| Compound | Case | Functional | Remark | Mo 3d5/2 BE (vs. EF, one-point calibration to experiment) [eV] | Molybdenum 3d5/2 core-electron binding energy shift (ΔCEBE) from the same level in the substrate [eV] |
|---|---|---|---|---|---|
| bare Mo(110) | surface Mo atom (bonded to 10 Mo, and to 3 C of the adsorbate; 0.1 Å above the adsorbate-free surface's top heavy atom) beside the adsorbed product of the step CoCp2 → Co(C5H5)* + C5H5*, coverage 0.89 per nm² | PBEsol ΔSCF on r2SCAN+rVV10 geometries | its lab check passed, but had no case like this; the product may have lower forms | 227.78 | -0.11 |